Computed values

Within r²SCAN+rVV10, SrTiO₃ (perovskite, 8 f.u. cell, 4 Ca in place of Sr) (one SQS realization, cell and positions fully optimized at 0 GPa, Pmm2, axes apc ≤ bpc ≤ cpc) (remark: not checked against measurements) is found to have a lattice constant a of 3.840 Å, a lattice constant b of 3.849 Å, a lattice constant c of 3.914 Å and a volume per formula unit of 57.85 Å³.
MgZn2-type Os₂Zr was studied in DFT (r2SCAN), where its lattice constant a equals 5.199 Å and its lattice constant c equals 8.580 Å. In experiments on Os2Zr (P63/mmc), a = 5.18 Å (MgZn2 type (C14)).
polar orthorhombic (Pca21) ZrO₂ with Cr on 12.5% of the cation sites and compensating vacancies on 3.12% of the O sites (unstressed, disorder represented by a single Zr₂₈Cr₄O₆₂ quasirandom cell) was studied in r²SCAN+rVV10 (remark: not checked against measurements), where its lattice constant a equals 5.237 Å, its lattice constant b equals 5.031 Å and its lattice constant c equals 5.077 Å.
Within DFT (PBEsol), magnesium and hafnium co-doped zinc blende AlN, 16.7 at.% Mg and 16.7 at.% Hf on the cation sublattice (unstressed, disorder represented by a single Al₃₂Mg₈Hf₈N₄₈ quasirandom cell) (remark: not checked against measurements) is found to have a lattice constant a of 4.520 Å.
polar orthorhombic (Pca21) ZrO₂ with Gd on 12.5% of the cation sites and compensating vacancies on 3.12% of the O sites ((111)-oriented film at +2% biaxial strain, single Zr₂₈Gd₄O₆₂ special quasirandom structure) was studied in r²SCAN+rVV10 (remark: not checked against measurements; the polar phase is strongly distorted; a more distorted form of the stress-free polar phase is lower), where its lattice constant a equals 5.328 Å, its lattice constant b equals 5.157 Å and its lattice constant c equals 5.196 Å.
Mg and Si co-doped wurtzite Al₀.₇₅Sc₀.₂₅N (2.08% and 2.08% of cation sites, respectively) (unstressed, disorder represented by a single Al₃₄Sc₁₂SiMgN₄₈ quasirandom cell) was studied in DFT (PBEsol) (remark: not checked against measurements), where its lattice constant a equals 3.225 Å and its lattice constant c equals 5.001 Å.
AsCoHf (Pnma) (lattice parameters b < a < c) was studied in DFT (r2SCAN), where its lattice constant a equals 6.430 Å, its lattice constant b equals 3.796 Å and its lattice constant c equals 7.193 Å.
Within DFT (r2SCAN), NaCl-type GaN with 4.17% Mg and 4.17% Ti substitution on the cation sublattice (unstressed, disorder represented by a single Ga₄₄Mg₂Ti₂N₄₈ quasirandom cell) (remark: not checked against measurements) is found to have a lattice constant a of 4.226 Å.
Within DFT (r2SCAN), polar orthorhombic (Pca21) ZrO2 with Y on 6.25% of the cation sites, compensating vacancies on 1.56% of the O sites and uncompensated vacancies on 3.12% of the O sites (stress-free, one quasi-random Zr30Y2O61 cell) (remark: not checked against measurements) is found to have a lattice constant a of 5.283 Å, a lattice constant b of 5.083 Å and a lattice constant c of 5.114 Å.
Within DFT (PBEsol), a rocksalt SrO/BaO (001) superlattice (I4/mmm phase, stress-free 2/1 cation-layer sequence, a ≤ b along the pseudocubic axes) (remark: not checked against measurements) is found to have a lattice constant a of 5.268 Å, a lattice constant b of 5.268 Å, a lattice constant c of 5.255 Å and a volume per formula unit of 36.45 Å³.
Within DFT (PBEsol), zinc-blende-type Al₀.₆₇Sc₀.₃₃N alloyed with Gd at a cation fraction of 12.5% (unstressed, disorder represented by a single Al₂₆Sc₁₆Gd₆N₄₈ quasirandom cell) (remark: not checked against measurements) is found to have a lattice constant a of 4.642 Å.
polar orthorhombic (Pca2_1) HfO₂, Sn on 3.12% of cation sites, uncompensated O vacancies on 1.56% of O sites (unstressed, disorder represented by a single Hf₃₁SnO₆₃ quasirandom cell) was studied in DFT (PBEsol) (remark: not checked against measurements), where its lattice constant a equals 5.239 Å, its lattice constant b equals 5.011 Å and its lattice constant c equals 5.053 Å.